First-principles data

## AlB3N4 in Imm2, under an applied pressure of 0.5 GPa
PET-MAD-S 1.6+D3(BJ) (machine-learned potential) results
volume per atom: 9.8 Å3/atom

## Cr8CoMg3O16 in Cm
PBE+U results
volume per atom: 10.8 Å3/atom

## CoNiMo2 in P3m1
DFT-r2SCAN results
volume per atom: 13.4 Å3/atom

## Nb5HfC3N3 in Cm
PET-OMAD-S (machine-learned potential) results
volume per atom: 11.0 Å3/atom